{"compound": "tin/indium arsenide (110) Schottky contact", "method": "r2SCAN with HSE06 band edges", "remark": "this method failed a lab check: a barrier's change between two contacts on one III–V crystal; this method failed a lab check: a barrier's change between two nitrides or other such compounds on Si or Ge", "Schottky barrier height for electrons [eV]": -0.39, "Schottky barrier height for holes [eV]": 0.64}
{"compound": "Ni4B3/gallium nitride (10-10) Schottky contact", "method": "r2SCAN with HSE06 band edges", "remark": "this method failed its lab check", "Schottky barrier height for electrons [eV]": 0.95, "Schottky barrier height for holes [eV]": 2.20}
{"compound": "TiNi3/In2AsP(110) Schottky contact", "method": "r2SCAN with HSE06 band edges", "remark": "this method failed its lab check", "Schottky barrier height for electrons [eV]": -0.08, "Schottky barrier height for holes [eV]": 0.84}
{"compound": "rhombohedral germanium telluride (11-20) grown on titanium dioxide (101) (I4_1/amd)", "method": "r2SCAN+rVV10 with HSE06 band edges", "VBO (GeTe relative to TiO2) [eV]": 3.55, "CBO (GeTe relative to TiO2) [eV]": 0.66}
{"compound": "tantalum(110)/beryllium oxide (11−20) stack", "method": "r2SCAN+rVV10 with HSE06 band edges", "Schottky barrier height for electrons [eV]": 4.63}
{"compound": "IrO2 on diamond(001)", "method": "r2SCAN with HSE06 band edges", "remark": "this method failed its lab check", "Schottky barrier height for electrons [eV]": 4.08, "Schottky barrier height for holes [eV]": 1.21}
{"compound": "interface of Si0.53125Ge0.4375Sn0.03125 with GeSn (Sn fraction 0.03125), (001) orientation, at the in-plane lattice constant of Ge", "method": "HSE06 + spin-orbit coupling", "CBO (Ge0.96875Sn0.03125 relative to Si0.53125Ge0.4375Sn0.03125) [eV]": 0.289, "VBO (Si0.53125Ge0.4375Sn0.03125 relative to Ge0.96875Sn0.03125) [eV]": -0.360, "calculated band gap of Si0.53125Ge0.4375Sn0.03125 [eV]": 0.684, "calculated band gap of Ge0.96875Sn0.03125 [eV]": 0.614}
{"compound": "aluminum(001)/PtCoO2(01−12) stack", "method": "r2SCAN+rVV10", "remark": "this method failed its lab check", "work of separation W_sep [J m⁻²]": 2.87, "adhesion work (no more than twice the surface energy of the metal) [J m⁻²]": 2.39, "angle of contact [deg]": 0}
{"compound": "tetragonal zinc tin phosphide (100) grown on orthorhombic cesium peroxide (011)", "method": "r2SCAN+rVV10 with HSE06 band edges", "VBO (ZnSnP2 relative to CsO) [eV]": -0.52, "CBO (ZnSnP2 relative to CsO) [eV]": -2.03}
{"compound": "cubic ZrMo2(100)/cubic LaPb3(100)", "method": "r2SCAN+rVV10", "work of separation W_sep [J m⁻²]": 2.76, "minimum atom–atom distance between film and substrate [angstrom]": 2.84, "contact potential [eV]": -0.67}
{"compound": "nickel(001)/yttrium orthoaluminate (100) stack", "method": "r2SCAN+rVV10", "remark": "this method failed a lab check: a work of adhesion's change between two substrates", "work of separation W_sep [J m⁻²]": 1.84, "adhesion work (no more than twice the surface energy of the metal) [J m⁻²]": 1.84, "angle of contact [deg]": 112}
{"compound": "Cmcm MgTi2O5(001) on I-43d Sc4C3(110)", "method": "r2SCAN+rVV10 with HSE06 band edges", "VBO (MgTi2O5 relative to Sc4C3) [eV]": -4.23, "CBO (MgTi2O5 relative to Sc4C3) [eV]": -0.74}